Simulation summary

Na2Co(SeO4)2·2H2O in P-1 was studied in r²SCAN+U, where its magnetization M equals 0.00 μ_B/atom.
Within r2SCAN meta-GGA, Y₄UP₅ in Immm is found to have an occupation n_4d per Y atom of 2.0, an occupation n_6d per U atom of 2.6, an occupation n_5f per U atom of 2.9, a DOS-weighted average of E − EF over occupied U 5f states of -0.79 eV, an occupation n_3p per P atom of 3.9 and a DOS-weighted average of E − EF over occupied P 3p states of -2.68 eV.
TaMo₄ in I4/mmm was studied in r2SCAN meta-GGA, where its σ_abs/V for a small spherical nanoparticle in water at λ = 400–700 nm equals 9.7 μm²/μm³ and its σ_abs/V for a small spherical nanoparticle in water at λ = 700–1350 nm equals 3.7 μm²/μm³.
TlLaSiSe₄ in P2₁ was studied in r²SCAN+rVV10, where its electron m* (∥ b) equals 0.73 m_e, its electron effective mass me* at 6° to [10−1] equals 0.81 m_e and its electron effective mass me* at 10° to [101] equals 1.0 m_e.
Within r2SCAN meta-GGA, CaPtGeSi₂ in I4mm is found to have an unscreened Drude ħω_p of 4.52 eV, a lowest bare plasma energy over all polarisations of 4.05 eV, a lowest plasmon energy of 16.44 eV, a solar absorptance αs (opaque) of 42 %, a visible light transmittance of a 10 nm film of 31 % and a hyperbolic bandwidth of 0.00 eV.
Within r2SCAN meta-GGA, LaAgZnAl2 in I-4m2 is found to have an Al–Al nearest-neighbor distance of 2.59 angstrom, a distance between the nearest silver and aluminum atoms of 2.60 angstrom, a distance between the nearest zinc and aluminum atoms of 2.60 angstrom and a distance between the nearest lanthanum and aluminum atoms of 3.39 angstrom.
C₂₀H₂₂N₂O in P1 was studied in r²SCAN+rVV10, where its mean Bader charge on carbon atoms equals 0.12 e, its mean Bader charge on hydrogen atoms equals 0.06 e, its mean Bader charge on oxygen atoms equals -1.28 e and its mean Bader charge on nitrogen atoms equals -1.29 e.
Within r²SCAN+rVV10, TaPNCl₇ in P2₁/c is found to have an E(VB) − E(VB−1) of 0.00 eV.